When Bi2Sb4O8BrCl in I4/mmm is calculated with r²SCAN, the formation energy is -1.3 eV per atom.